Calculated properties

At the DFT (r2SCAN) level, RuZnSr2O6 [#12] shows a site moments (Ru) of 1.08 μB. At the DFT (r2SCAN) level, In7Ni4Ca3 [#12] shows a nearest neighbours (Ni–In) of 2.59 Å and a nearest neighbours (Ca–Ni) of 3.08 Å. At the r2SCAN+rVV10 level, C3H6S4 [#14] shows a distance to the next valence band of 0.00 eV. According to r2SCAN+rVV10, C6H6CuN2O4 [C2/c] has a gap slope with pressure of -7.9 meV/GPa, a computed gap slope with log volume of 0.18 eV, a computed least direct gap slope with log volume of 0.21 eV, a log moment slope with log volume of -0.03 and a hydrostatic bulk modulus of 23.4 GPa.